With rev-vdW-DF2, we obtain for substitutional Si at a lattice site 1.7 Å below the ferromagnetic Ni(100) surface a Δz of Si from the topmost clean-surface atoms (positive outward) of -1.70 Å, an off-site displacement of Si of 0.01 Å, a shortest d(Si–Ni) of 2.41 Å, an atoms-in-molecules (AIM) charge of silicon of 0.55 e, a change in the slab's total magnetization of -3.0 μB and a maximum relaxation distance of any host atom of 0.02 Å.
Calculations on the Si adatom on the stepped Mo(321) surface (1.8 × 10¹⁴ Si atoms/cm², lowest-energy position) with rev-vdW-DF2 yield a Δz of Si from the topmost clean-surface atoms (positive outward) of 0.69 Å, a shortest d(Si–Mo) of 2.53 Å and an atoms-in-molecules (AIM) charge of silicon of -0.40 e.